First-principles data

HSE06 (relaxed in HSE06) run on self-trapped holes (a peroxide at charge +2) in amorphous In-Ga oxide (In:Ga = 3:1), on atoms within a few Å of an O site at the top of the valence band, originally bonded to In at 2.03 Å, In at 2.05 Å, In at 2.21 Å (remark: a learned potential made the glass; not checked against measurements, and a related check on crystals missed; one site in one model; a lower form of another sort isn't counted) finished: charge-state transition level (2+/1+) under the CBM = 0.77 eV, charge-state transition level (1+/0) under the CBM = 1.64 eV, charge-state transition level (2+/1+) referenced to the VBM = 1.54 eV, charge-state transition level (1+/0) referenced to the VBM = 0.66 eV
HSE06 (relaxed in HSE06) run on interstitial O in amorphous In-Ga oxide (In:Ga = 1:5), at a site where it rests at charge 0 as a peroxide ion, with O bonded to Ga at 1.89 Å, In at 2.19 Å, and O bonded to Ga at 1.92 Å, Ga at 1.99 Å (remark: a learned potential made the glass; not checked against measurements, and a related check on crystals missed; the RPA puts such levels lower in energy; one site in one model) finished: charge-state transition level (0/2−) under the CBM = 1.50 eV
HISS run on one H substituting for O in amorphous In-Ga-Zn oxide (In:Ga:Zn = 10:1:1), mean value over the sites (remark: a learned potential made the glass; not checked against measurements; leaves out sites that trap nothing, so probably too deep for the whole film; some of its traps are shallow in r2SCAN, and may ionise in a larger cell) finished: charge-state transition level (1+/1−) under the CBM = -0.79 eV, depth of the ε(+1/-1) transition level below the CBM, after any downhill hop at each charge = -0.92 eV
r2SCAN meta-GGA run on O-site N dopant in amorphous InGaZnO (In/Ga/Zn = 1/3/2), mean value over the sites (remark: a learned potential made the glass; not checked against measurements, and a related check on crystals missed; a single hole may be bound too weakly) finished: charge-state transition level (1+/0) under the CBM = 1.07 eV, charge-state transition level (0/1−) under the CBM = 0.80 eV, charge-state transition level (1+/0) referenced to the VBM = 0.59 eV, charge-state transition level (0/1−) referenced to the VBM = 0.86 eV
HSE06 hybrid DFT run on oxygen vacancy (V_O) in low-density amorphous InGaZnO₄ (ρ = 4.75 g/cm³), mean value over the sites (remark: a learned potential made the glass; not checked against measurements; the RPA puts such levels lower in energy) finished: charge-state transition level (2+/0) under the CBM = 0.45 eV, depth of the ε(+2/0) transition level below the CBM, after any downhill hop at each charge = 0.32 eV, E_CBM − E(+2/0) with both charge states at the same site = 0.52 eV
r2SCAN+rVV10 + SOC run on Mo on B's site in free-standing monolayer h-BN (remark: the electrons may not be bound; the conduction band edge is a weakly bound state; such values missed their lab check) finished: charge-state transition level (0/1−) under the CBM = 0.61 eV
r2SCAN meta-GGA run on O-site N dopant in amorphous InGaZnO (In/Ga/Zn = 5/1/6), first shell of the O site before the defect is introduced: Ga at 1.82 Å, In at 2.15 and 2.16 Å (remark: a learned potential made the glass; not checked against measurements, and a related check on crystals missed; a single hole may be bound too weakly; one site in one model; may include the glass's own relaxation) finished: charge-state transition level (1+/0) under the CBM = 0.15 eV, charge-state transition level (0/1−) under the CBM = -0.02 eV, charge-state transition level (1+/0) referenced to the VBM = 0.97 eV, charge-state transition level (0/1−) referenced to the VBM = 1.14 eV
r2SCAN meta-GGA run on N_O defect in a-In-Zn-O (In/Zn = 1/3), O site, originally CN = 4 with r(O–Zn) = 1.92, 1.96, 1.99, 2.02 Å (remark: a learned potential made the glass; not checked against measurements, and a related check on crystals missed; a single hole may be bound too weakly; one site in one model; in a larger cell the conduction band may take its electrons) finished: charge-state transition level (0/1−) under the CBM = -0.05 eV, charge-state transition level (0/1−) referenced to the VBM = 0.99 eV
HSE06 (relaxed in HSE06) run on interstitial O in amorphous Ga2O3, at a site where it rests at charge 0 as a peroxide ion, with O bonded to Ga at 1.97 Å, Ga at 1.98 Å, and O bonded to Ga at 1.94 Å, Ga at 1.95 Å (remark: a learned potential made the glass; not checked against measurements, and a related check on crystals missed; the RPA puts such levels lower in energy; one site in one model) finished: charge-state transition level (0/2−) under the CBM = 1.59 eV
HSE06 hybrid DFT run on interstitial O in non-crystalline In₂O₃, site relaxing to a peroxide at q = 0, d(O–In) = 2.16, 2.22 Å on the first O and 2.11, 2.33, 2.53 Å on the second (remark: a learned potential made the glass; not checked against measurements, and a related check on crystals missed; a single hole may be bound too weakly; one site in one model) finished: charge-state transition level (0/1−) under the CBM = -0.08 eV, charge-state transition level (1−/2−) under the CBM = 0.65 eV, charge-state transition level (0/1−) referenced to the VBM = 2.11 eV, charge-state transition level (1−/2−) referenced to the VBM = 1.38 eV
HSE06 (relaxed in HSE06) run on N_O defect in a-In-Zn-O (In/Zn = 2/1), at an O site with original In–O bond lengths of 2.09, 2.09 and 2.12 Å (remark: a learned potential made the glass; not checked against measurements, and a related check on crystals missed; one site in one model; includes a lasting rearrangement of the glass) finished: charge-state transition level (0/1−) under the CBM = 0.14 eV, charge-state transition level (1+/1−) referenced to the VBM = 1.91 eV, charge-state transition level (0/1−) referenced to the VBM = 1.76 eV
HISS run on N_O defect in a-In-Ga-O (In/Ga = 1/2), in place of an O atom that had two Ga neighbors at 1.84 and 1.88 Å and one In neighbor at 2.17 Å (remark: a learned potential made the glass; not checked against measurements, and a related check on crystals missed; a single hole may be bound too weakly; one site in one model; includes a lasting rearrangement of the glass) finished: charge-state transition level (1+/0) under the CBM = 1.08 eV, charge-state transition level (1+/0) referenced to the VBM = 2.65 eV